First-principles data

Crystal, Space group, Functional, Remark, Formation energy [eV/atom]
Mg5ZnSSe5, R3, r²SCAN, -, -1.40
TiSnZrS6, P-31c, MS-PBEl, doubtful: it includes the strain energy of another functional's geometry, -1.00
CdHg3Pb2Si2P8, C2, PET-OMAD-S (machine-learned potential), -, 0.07
CsGa6, Pm-3m, r²SCAN, -, -0.07
MnRh5Cu2, I4/mmm, r²SCAN, -, -0.06
Sc4PAsSb2, P2/m, PET-OMAD-S (machine-learned potential), -, -1.22
Pd2Pt13, P-1, r²SCAN+SOC, doubtful: it includes the strain energy of another functional's geometry, -0.01
Sc2Co3Si, P63/mmc, SOGGA, -, -0.67
Pd2Co3In3, P-62m, GGA-PBEsol, -, 0.07
Sr2SnMg2Se5, I4mm, HSE, doubtful: it includes the strain energy of another functional's geometry, -1.44
CoAgRu6, P2/m, AM05, doubtful: it includes the strain energy of another functional's geometry, 0.28
CSe2, Cmce, optB88-vdW, doubtful: it relaxed to a cell whose proportions differ from the given one's by over 8%, 0.71
Lu5Ru4In, P4/mmm, r²SCAN+SOC, -, -0.54
NiSi2P3, Cc, r²SCAN+rVV10, doubtful: it includes the strain energy of another functional's geometry, -0.30
Zr3PtNiAgAl3, P-6, r²SCAN, -, -0.71
HfZrO4, Pc, WC, doubtful: it includes the strain energy of another functional's geometry, -3.56